Computed values

CaPd3Bi [No. 74] was studied in r2SCAN, where its hyperbolic bandwidth equals 0.00 eV and its average interband ε₂ between 800 and 2500 nm equals 32. Ca2Cu2Au [No. 12] was studied in r2SCAN, where its hyperbolic bandwidth equals 0.00 eV and its average interband ε₂ between 800 and 2500 nm equals 35. Within r2SCAN, YMgZn10 [No. 47] is found to have a hyperbolic bandwidth of 0.00 eV and an average interband ε₂ between 800 and 2500 nm of 44. Within r2SCAN, Ca3RhIn2 [No. 15] is found to have a hyperbolic bandwidth of 0.00 eV and an average interband ε₂ between 800 and 2500 nm of 28. Within r2SCAN, CaNiGe [No. 109] is found to have a hyperbolic bandwidth of 0.00 eV and an average interband ε₂ between 800 and 2500 nm of 38. Sr3Pt7Sn2 [No. 166] was studied in r2SCAN, where its hyperbolic bandwidth equals 0.00 eV and its average interband ε₂ between 800 and 2500 nm equals 43. Within r2SCAN, Pd4PtSn10 [No. 166] is found to have a hyperbolic bandwidth of 0.00 eV and an average interband ε₂ between 800 and 2500 nm of 25. Within r2SCAN, La3Os [No. 62] is found to have a hyperbolic bandwidth of 0.00 eV and an average interband ε₂ between 800 and 2500 nm of 47.